Task: estimate the r2SCAN+rVV10 result for a W atom (bonded to 5 Cl, and to N and 2 Ta of the surface) of intact adsorbed WCl5 on uncovered, distorted (100) face of TaN in its cubic phase (θ = 0.65 nm⁻²) (remark: the thin slab distorts; the surface is metastable, as it has a lower form).
Answer: shortest bond length W-Cl 2.40 Å, longest bond length W-Cl 2.51 Å, bond length W-N (to the surface) 2.18 Å, bond length W-Ta (to the surface) 2.70 Å and height above the adsorbate-free surface's top heavy atom 1.5 Å